Q: What does r²SCAN give for NbMn₂Co₄Sn₄ (P4/mmm, no. 123)?
A: The net magnetization is 0.00 μB/atom.

Q: What does r²SCAN give for WPd3 (I4/mmm)?
A: The volume is 14.8 Å^3/atom.

Q: What does r²SCAN give for ZnAlSbTe (R3m, no. 160)?
A: The net magnetization is 0.00 μB/atom.

Task: estimate the r²SCAN result for the (111) surface plane of Ca₂AuSb (Fm-3m, no. 225).
Answer: ionisation energy 3.14 eV